First-principles data

VNi4P16 (C2/c), (10-1) surface, ending in P over Ni and 3 P / r²SCAN / surface energy σ: 0.86 J/m²
SrMgPt(0 0 1) surface (Pnma, no. 62), Sr termination above Pt / r²SCAN / surface energy σ: 0.81 J/m²
Zn4O(AsO4)2 (P21/c), Al on Zn's site, site 4e at 0.4 0.02 0.85, in the growth that favours it most / r²SCAN with HSE06 band edges / formation energy at the VBM for charge state +1: -1.99 eV / formation energy at the VBM for charge state -1: 4.97 eV
tetragonal CdP₂, V(P) defect, 8b position, fractional coordinates 0.02, 0.02, 0.63 / r²SCAN with HSE06 band edges (remark: further charges may be stable) / zero-phonon transition energy for hole capture by the q = -1 defect: 1.10 eV / Franck–Condon relaxation energy on hole trapping by the -1 charge state: 0.24 eV / average phonon energy ⟨ħω⟩ for hole trapping at a defect of charge -1: 21 meV / classical hole capture barrier from the configuration coordinate diagram (initial charge -1): 0.77 eV / peak photon energy emitted if hole capture by the -1 charge state is radiative: 0.86 eV / free-to-bound emission linewidth at 300 K (hole capture in charge state -1): 0.27 eV
ordered Mg₀.₅Cd₀.₅Te (Pmc2₁, no. 26), F(Te) defect, Wyckoff position 2a (0, 0.16, 0.63) / r²SCAN+rVV10 with HSE06 band edges / transition level (+1/-1) above E_v: 1.54 eV / transition level (+1/-1) below E_c: 0.87 eV
BaIn₂(1 0 1) surface (Imma, no. 74), Ba termination above 2 In / r²SCAN / surface energy σ: 0.74 J/m²
CaCrP₂O₇(0 0 1) surface (P1̄, no. 2), O termination above O / r²SCAN+U / outward relaxation of surface O atoms relative to the slab center: -0.15 Å
ordered Hf₀.₅Zr₀.₅O₂ (Pc, no. 7), nearest-neighbor Sr(Hf)–Mg(Hf) pair, chemically ordered alloy / PBE0 (remark: the host may rearrange around Mg_Hf(0)) / binding energy (Mg(Hf)⁰ + Sr(Hf)⁰ ⇌ (Mg(Hf)-Sr(Hf))⁰, isolated defects minus complex): 1.37 eV
C6H4CuN5 (P-1), (122) surface, ending in CuN over N, from the bulk band edges / HSE06 / EA: 2.38 eV
ordered Cd₀.₅Zn₀.₅Se (Cm, no. 8), Al(Zn) defect, Wyckoff 2a (0.49, 0, 0.48), at the chemical potential limit that most favors the defect / r²SCAN+rVV10 with HSE06 band edges / formation energy at the VBM for charge state +1: -1.35 eV / formation energy at the VBM for charge state 0: 0.48 eV
Sb₂Se₂S (R3̄m, no. 166), S vacancy (V(S)) diffusion, ion charge: -2, path: the easiest / r²SCAN+rVV10 on a learned potential's paths / diffusion barrier: 0.98 eV
monoclinic AlNbO₄, electron self-trapping / r²SCAN / stabilisation energy of the self-trapped state: 0.38 eV / level position below the CBM: 1.20 eV / energy cost of the lattice distortion: 0.82 eV / migration barrier: 0.15 eV
BaAu₂GeS₄(0 1 1) surface (C222₁, no. 20), AuS termination above 3 S / r²SCAN / outward relaxation of surface S atoms relative to the slab center: -0.02 Å / outward relaxation of surface Au atoms relative to the slab center: -0.03 Å
CuInSiTe₄(0 0 1) surface (I4̄, no. 82), Si termination above 2 Te and, on the other side, 2 Te termination above CuIn / r²SCAN+rVV10 / average surface energy of the two slab faces: 0.56 J/m² / filled surface-state position with respect to the VB maximum: 0.29 eV / lowest empty surface level below the bottom of the conduction band: 0.32 eV / half the trace of the mean surface stress tensor (tensile positive): 0.8 N/m
2H-BaNiO₃, V(O) defect / r²SCAN with HSE06 band edges / zero-phonon transition energy for hole capture by the q = 0 defect: 1.79 eV / Franck–Condon relaxation energy on hole trapping by the 0 charge state: 0.61 eV / average phonon energy ⟨ħω⟩ for hole trapping at a defect of charge 0: 51 meV / lower bound on the HR factor for hole capture at charge 0: 11.8 / classical hole capture barrier from the configuration coordinate diagram (initial charge 0): 0.58 eV / peak photon energy emitted if hole capture by the 0 charge state is radiative: 1.18 eV
ZnGaAlO4 (Imma), (110) surface, ending in half a plane of Zn over 2 O, from the bulk band edges / HSE06 / EA: 2.46 eV